Computed values

orthorhombic Nb$_2$MoReS$_8$ (Pmm2) | r2SCAN+rVV10 | formation energy: -1.0 eV per atom